Au8ZnAl2 (P-1), (001) surface, 13.2 Å film; r²SCAN; density of states within about 0.2 eV of the Fermi level: 0.279 states/eV per atom
MnGeSe4 (P2/m), sheet, 2 layers; r²SCAN; density of states within about 0.2 eV of the Fermi level: 0.190 states/eV per atom; spin polarisation near the Fermi level: 6.34 %; largest spin moment on one atom: 3.207 μB
PtSiZr₄ (P4/mcc), (1 0 1) face, 8.3 Å thin film; mBEEF; density of states within about 0.2 eV of the Fermi level: 0.978 states/eV per atom
CSb₂Ti₆ (Fm3̄m); r²SCAN; density of states within about 0.2 eV of the Fermi level: 0.936 states/eV per atom; shear modulus (Hill average): 27.42 GPa; Young's modulus (Hill average): 77.25 GPa; elastic constant C11: 145.3 GPa; elastic constant C12: 138.6 GPa; elastic constant C44: 76.18 GPa
FeCo3Ni2 (P3m1); r²SCAN; density of states within about 0.2 eV of the Fermi level: 0.820 states/eV per atom; spin polarisation near the Fermi level: -67.91 %; largest spin moment on one atom: 2.816 μB
Au5Cu4Ge (P4/mmm), (110) surface, 4.4 Å film; GGA-PBEsol; density of states within about 0.2 eV of the Fermi level: 0.341 states/eV per atom
PtPd3Ag2, (001) film, about 8 Å thick (on the ordered crystal's own axes), with Cd for the outermost Ag; r²SCAN; density of states within about 0.2 eV of the Fermi level: 0.831 states/eV per atom
MgPt4Pd4 (I4/mmm); DFT-LDA; density of states within about 0.2 eV of the Fermi level: 1.110 states/eV per atom
CoMn₃, slab cut parallel to the (0001) plane, thickness of about 8 Å, with substitution of the outermost Co by Ru; HSE; density of states within about 0.2 eV of the Fermi level: 0.549 states/eV per atom
Sc4TiIr5 (P4/mmm); DFT-LDA (remark: doubtful); density of states within about 0.2 eV of the Fermi level: 0.444 states/eV per atom
L12 InPt₃ (Pm3̄m), (3 1 1) face, 4.8 Å thin film; r2SCAN+SOC; density of states within about 0.2 eV of the Fermi level: 0.963 states/eV per atom
Zr2Ti2C3 (C2/m); GGA-PBEsol; density of states within about 0.2 eV of the Fermi level: 0.436 states/eV per atom; shear modulus (Hill average): 139.2 GPa; Young's modulus (Hill average): 334.9 GPa; Poisson's ratio (Hill average): 0.203; longitudinal speed of sound in a polycrystal: 8.092 km/s; transverse speed of sound in a polycrystal: 4.940 km/s
N₄Sc₄Zr (I4/m), (0 0 1) face, 8.9 Å thin film; r²SCAN; density of states within about 0.2 eV of the Fermi level: 0.347 states/eV per atom
Al₂IrRh (Fm3̄m), (1 1 0) face, 10.5 Å thin film; BEEF-vdW; density of states within about 0.2 eV of the Fermi level: 0.407 states/eV per atom
CdSn₂Te₃ (I4/mmm); r2SCAN+SOC; density of states within about 0.2 eV of the Fermi level: 0.165 states/eV per atom
Ni₆Sc₂Si, slab cut parallel to the (100) plane, roughly 8 angstroms thick, using the ordered phase's crystallographic axes, outermost nickel atoms replaced by cobalt; GGA-PBEsol; density of states within about 0.2 eV of the Fermi level: 1.040 states/eV per atom; spin polarisation near the Fermi level: -41.87 %; largest spin moment on one atom: 0.962 μB
CuNi₂Ti (P4/mmm), (1 1 0) face, 8.6 Å thin film; GGA-PBEsol; density of states within about 0.2 eV of the Fermi level: 0.522 states/eV per atom
NiSi (Pmmn); WC; density of states within about 0.2 eV of the Fermi level: 0.274 states/eV per atom; mean Fermi velocity: 5.865 10⁵ m/s
Pt₂RhRu₃ (P3m1), (112̄0) face, 4.1 Å thin film; HSE (remark: doubtful); density of states within about 0.2 eV of the Fermi level: 0.827 states/eV per atom
InNZr₂, slab cut parallel to the (112̄0) plane, roughly 10 angstroms thick, using the ordered phase's crystallographic axes, outermost indium atoms replaced by aluminum; GGA-PBEsol; density of states within about 0.2 eV of the Fermi level: 0.474 states/eV per atom
GdPt₂Si₂ (P4/nmm), (1 0 0) face, 6.3 Å thin film; HSE; density of states within about 0.2 eV of the Fermi level: 0.450 states/eV per atom; spin polarisation near the Fermi level: -2.61 %; largest spin moment on one atom: 7.212 μB
TaCrAlC (P63mc), (10-10) surface, 10.3 Å film; HSE; density of states within about 0.2 eV of the Fermi level: 0.314 states/eV per atom; spin polarisation near the Fermi level: 21.52 %; largest spin moment on one atom: 3.006 μB
NTi₂Zn MAX phase, (101̄0) face, 5.2 Å thin film; GGA-PBEsol; density of states within about 0.2 eV of the Fermi level: 0.809 states/eV per atom
Ca3RhIn3Ge2, (10-10) film, about 13 Å thick (on the ordered crystal's own axes), with Sr for the outermost Ca; HSE; density of states within about 0.2 eV of the Fermi level: 0.548 states/eV per atom